DFT results

Compound & Symmetry & Case & Theory & Remark & Surface energy σ [J m-2] \\
\hline
C-type Er$_2$Si$_2$O$_7$ (110) surface & - & 5.3 Å thick & rigid-ion Morse (force field) & - & 1.3 \\
InAl3Sb4 & Cm & (010) surface, 6.6 Å film & DFT-PBEsol & - & 0.6 \\
D1a WNi$_4$ (101) surface & - & 9.0 Å thick & HISS & doubtful: it includes the strain energy of another functional's geometry & 3.1 \\
WAs (110) surface & I4$_1$md & 5.9 Å thick & DFT-r2SCAN & - & 1.3 \\
Y4ScS4 & I4/m & (101) surface, 9.1 Å film & r2SCAN+SOC & - & 1.2 \\
IrRhPd (10$\bar{1}$0) surface & P$\bar{3}$m1 & 7.0 Å thick & DFT-HSE06 & doubtful: it includes the strain energy of another functional's geometry & 2.3 \\
PdCu8 & I4/mmm & (100) surface, 15.3 Å film & HISS & doubtful: it includes the strain energy of another functional's geometry & 1.6 \\
CaRu$_2$As$_2$ (100) surface & I4/mmm & 8.3 Å thick & WC & doubtful: it includes the strain energy of another functional's geometry & 1.6 \\
V5Mo2 & C2/m & (100) surface, 4.5 Å film & DFT-r2SCAN & - & 3.1 \\
Sc3Te4 & C2/m & (001) surface, 6.3 Å film & DFT-r2SCAN & - & 0.9 \\
CsLiPbSe$_2$ (010) surface & C2/m & 9.0 Å thick & r2SCAN+rVV10 & - & 0.3 \\
CoNiSi$_2$ (010) surface & Pmc2$_1$ & 5.8 Å thick & r2SCAN+rVV10 & doubtful: it includes the strain energy of another functional's geometry & 3.5 \\